DFT results

- α-cristobalite SiO2(101) with 4.9 single silanols per nm², band of the antisymmetric N-H stretch of NH2 bonded to Hf and N (one mode per cell) at the reacting site after the step O-HfCl3* + N2H4 → O-HfCl2(NHNH2)* + HCl (earlier: HfCl4 binds at O-H and loses Cl as HCl), 1.6 nm² cell: rev-vdW-DF2 (remark: such values missed their lab check in r2SCAN+rVV10; the product may have lower forms) harmonic vibrational frequency 3411 cm⁻¹
- non-crystalline HfO2 with 6.7 surface OH groups per square nanometer, reaction O-H* + HfCp(NMe2)3 → O-Hf(C5H5)(NMe2)2* + HNMe2 (HfCp(NMe2)3 = (cyclopentadienyl)tris(dimethylamido)hafnium) at a full inhibitor layer of hexanethiol (bound by HexSH + OH* → C6H13S* + H2O; 4.2 per nm²), 1.19 nm² supercell: rev-vdW-DF2//r2SCAN+rVV10 (remark: not checked against measurements; from a constrained structure, not a true saddle; one patch of a glass that a learned potential made) apparent barrier (transition state vs. separated reactants) 4.98 eV, activation barrier from the adsorbed state 5.62 eV, ΔETS, inhibited minus uninhibited surface, each at its best site 6.38 eV
- a shorted capacitor of tetragonal (P4mm) KNbO3 (001) between RuO2-ended SrRuO3(001) electrodes, 17 cation planes thick, ending in KO, cubic perovskite SrRuO3 strained to fit the film, abrupt single-domain model: spin-polarized r2SCAN+rVV10 on geometries relaxed without spin (remark: the same calculation in HSE06 missed its lab check; sensitive to spin) electron barrier height for polarization directed away from the interface 1.08 eV, conduction-band offset from the electrode Fermi level (P toward the interface) 0.24 eV, depth of the valence-band maximum below the electrode Fermi level (P away from the interface) 0.90 eV, hole Schottky barrier height with polarization pointing toward the interface 1.73 eV
- 2H-MoS2 [P6_3/mmc], H_i-C_S pair, 2H polytype, at the measured lattice, charge -1, C3v symmetry, local vibrational mode: the highest of 5, mainly a stretch of C-H: PBEsol harmonic frequency 2992 cm⁻¹
- alpha-Al2O3, point defect Er_Al, direction-averaged, at a neutral defect density of 1e20 cm^-3: r2SCAN + T-matrix and Boltzmann transport (remark: this method missed its lab check; may not be converged in the phonon mesh) lattice contribution to thermal conductivity at room temperature including boundary scattering with Lb = 20 nm 10.9 W/(m K), lattice contribution to thermal conductivity at room temperature including boundary scattering with Lb = 100 nm 16.3 W/(m K), lattice contribution to thermal conductivity at room temperature including boundary scattering with Lb = 1000 nm 22.0 W/(m K)
- isolated neutral Li–Ba diatomic system, spin treatment: unrestricted, state: lowest found: scalar-relativistic CCSD(T) (remark: less sure, as one determinant describes the pair poorly; unlike r2SCAN's) net unpaired electron count at an internuclear distance of 0.5 Å 1
- amorphous GaZnO_x (Ga/Zn = 2/1), O atom (neighbours Ga at 1.87 Å (which has 3 O), Ga at 1.87 Å (4 O), Ga at 1.93 Å (4 O); 3.18 Å from the defect) at an O vacancy (charge +1; the missing O was bonded to 2 Ga and 1 Zn; nearest metals Zn at 1.9 Å, Ga at 1.9 Å, Ga at 2.5 Å, Ga at 3.1 Å and Ga at 3.2 Å): HSE06 on r2SCAN geometries (remark: not checked against measurements; a learned potential made the glass; this form is never the stable one in HSE06) ¹⁷O isotropic hfcc -70.4 MHz, ¹⁷O hyperfine tensor eigenvalue closest to zero -60.1 MHz, principal value of A(¹⁷O) with the second-largest magnitude -61.0 MHz, ¹⁷O HFC tensor principal value of greatest magnitude -90.1 MHz
- NiAs-type IrSn [P6_3/mmc], structure optimized with r2SCAN: r2SCAN + SOC + Boltzmann transport with a constant mean free path (remark: not checked against measurements) transverse Lorentz-force magnetoresistance Δρ/ρ (mean over three axes, B × MFP = 100 T nm) 1.0 %, transverse Lorentz-force magnetoresistance Δρ/ρ (mean over three axes, B × MFP = 1000 T nm) 31 %, orbital Δρ/ρ (B ∥ I, three-axis average, Bℓ = 100 T nm) 0.32 %, orbital Δρ/ρ (B ∥ I, three-axis average, Bℓ = 1000 T nm) 8.0 %